According to LAK on r²SCAN geometries, a Ga atom (bonded to 5 O at 1.91 to 2.13 Å) in indium gallium oxide (amorphous, 1 In per 2 Ga) (quenched sample no. 7, free of defects) (remark: such values missed their lab check; a learned potential made the glass; the sign means little, as η is near 1) has a quadrupole coupling C_Q of ⁷¹Ga of 16.1 MHz. According to LAK on r²SCAN geometries, MgZnO2 (Pmc21) with Nb on 3.12% of the Zn sites (6.6×10²⁰ cm⁻³) (ordered alloy, periodic array of neutral dopants, at the undoped r2SCAN lattice, no spin-orbit coupling) (remark: the same calculation in HSE06 missed its lab check) has a rise of the absorption edge (undoped host with as many electrons in rigid bands) of 0.746 eV, an optical effective mass (undoped host with as many electrons in rigid bands) of 0.441 m_e and a unscreened plasma energy (undoped host with as many electrons in rigid bands) of 1.44 eV. According to r²SCAN ΔSCF on r²SCAN+rVV10 geometries, a Ta atom (bonded to 5 Cl, and to O of the surface) of intact adsorbed TaCl5 on hydroxylated monoclinic ZrO2(-111), with 4.5 bridging OH per nm² (coverage 0.75 per nm²) (remark: its lab check passed, but had no case like this; its calibration, in a metal, may not carry over; a bond of the surface opens; less sure for a transition metal in a compound) has a core-level Ta 4f7/2 binding energy (from the vacuum level of the adsorbate-free surface, calibrated to one measured line) of 31.27 eV. At the LAK on r²SCAN geometries level, an O atom (bonded to 2 In and 2 Ga; 3.89 Å from the defect) at interstitial H (charge -1; as a hydroxyl; nearest metals Ga at 2.3 Å, Ga at 2.6 Å, In at 2.6 Å, Ga at 2.6 Å and In at 2.7 Å) in indium gallium oxide (amorphous, 1 In per 1 Ga) (remark: such values missed their lab check; a learned potential made the glass; metals trap two of the electrons, and in HSE06 such forms are almost never as stable as charge +1; includes a lasting rearrangement of the glass) shows a quadrupole coupling C_Q of ¹⁷O of -1.95 MHz.